Formula & Symmetry & Functional & Elastic constant (C11) [GPa] & Elastic constant (C12) [GPa] & Elastic constant (C13) [GPa] & Elastic constant (C33) [GPa] & Elastic constant (C44) [GPa] \\
\hline
zirconium silver telluride Zr6AgTe2 & P-62m, no. 189 & r2SCAN & 189 & 90.5 & 82.6 & 160 & 57.0 \\